Computed values

We ran LAK on r2SCAN geometries on a Ga atom (bonded to 5 O; 3.08 Å from the defect) at interstitial H (charge -1; as H on metal; nearest metals Ga at 1.6 Å, Zn at 2.5 Å, Zn at 2.8 Å, Ga at 3.1 Å and Ga at 3.2 Å) in a-InGaZnO4 cooled at a rate of 270 × 10¹² K/s (remark: such values missed their lab check; a learned potential made the glass; usually not the lowest form at this charge) and found that its nuclear quadrupole coupling constant C_Q of ⁷¹Ga is -9.4 MHz. We ran HSE06 on r2SCAN geometries on a Ga atom (bonded to 5 O at 1.82 to 2.10 Å) in amorphous InGaO_x (In/Ga = 3/1) (melt-quench model no. 4, without defects) (remark: such values missed their lab check; a learned potential made the glass) and found that its nuclear quadrupole coupling constant C_Q of ⁷¹Ga is 16.6 MHz. We ran LAK on r2SCAN geometries on a Ga atom (bonded to 4 O; 2.64 Å from the defect) at an O vacancy (charge +2; the missing O was bonded to 2 Ga and 2 Zn; nearest metals Ga at 1.8 Å, Zn at 2.3 Å, Zn at 2.6 Å, Ga at 2.6 Å and Zn at 3.0 Å) in amorphous GaZnO_x (Ga/Zn = 2/1) (remark: such values missed their lab check; a learned potential made the glass; includes a lasting rearrangement of the glass) and found that its nuclear quadrupole coupling constant C_Q of ⁷¹Ga is 11.6 MHz. When a Ga atom (bonded to 5 O; 3.86 Å from the defect) at interstitial H (charge +1; as a hydroxyl; nearest metals Ga at 2.5 Å, In at 2.7 Å, Ga at 2.8 Å, Zn at 2.8 Å and In at 2.9 Å) in amorphous indium gallium zinc oxide with an atomic ratio of In:Ga:Zn = 2:2:1 is calculated with r2SCAN (remark: such values missed their lab check; a learned potential made the glass), the nuclear quadrupole coupling constant C_Q of ⁷¹Ga is -4.1 MHz and the EFG asymmetry parameter η is 0.71. We ran LAK on r2SCAN geometries on a Ga atom (bonded to 4 O; 3.24 Å from the defect) at an O vacancy holding two H (charge 0; as two H on metals; the missing O was bonded to 2 In and 1 Ga; nearest metals In at 1.8 Å, Ga at 1.8 Å, In at 2.3 Å, Ga at 3.1 Å and Ga at 3.2 Å) in amorphous indium gallium zinc oxide with an atomic ratio of In:Ga:Zn = 1:3:2 (remark: such values missed their lab check; a learned potential made the glass) and found that its nuclear quadrupole coupling constant C_Q of ⁷¹Ga is 22.9 MHz. We ran LAK on r2SCAN geometries on a Ga atom (bonded to 4 O; 3.88 Å from the defect) at interstitial H (charge -1; as H on metal; nearest metals Ga at 1.6 Å, Ga at 2.0 Å, Ga at 2.7 Å, Ga at 2.8 Å and Ga at 3.2 Å) in amorphous Ga2O3 (remark: such values missed their lab check; a learned potential made the glass; usually not the lowest form at this charge) and found that its nuclear quadrupole coupling constant C_Q of ⁷¹Ga is 16.8 MHz. We ran LAK on r2SCAN geometries on a Ga atom (neighbours O at 1.83, 1.84 and 1.92 Å; H at 1.60 Å; nearest metal Ga at 2.97 Å; 1.6 Å from the defect) at an O vacancy holding one H (charge +1; as H on metal; the missing O was bonded to 1 In, 1 Ga and 1 Zn; nearest metals Ga at 1.6 Å, In at 2.1 Å, Zn at 2.4 Å, Zn at 3.2 Å and Zn at 3.3 Å) in amorphous indium gallium zinc oxide with an atomic ratio of In:Ga:Zn = 1:1:2 (remark: such values missed their lab check; a learned potential made the glass) and found that its nuclear quadrupole coupling constant C_Q of ⁷¹Ga is 18.1 MHz and its EFG asymmetry parameter η is 0.57. We ran HSE06 on r2SCAN geometries on a Ga atom (bonded to 4 O; 3.73 Å from the defect) at an O vacancy holding one H (charge +1; as H on metal; the missing O was bonded to 3 In and 1 Ga; nearest metals In at 1.9 Å, In at 2.5 Å, In at 2.6 Å, Ga at 2.7 Å and Zn at 3.0 Å) in amorphous In-Ga-Zn oxide (In:Ga:Zn = 1:2:1) (remark: such values missed their lab check; a learned potential made the glass; includes a lasting rearrangement of the glass) and found that its nuclear quadrupole coupling constant C_Q of ⁷¹Ga is 20.9 MHz.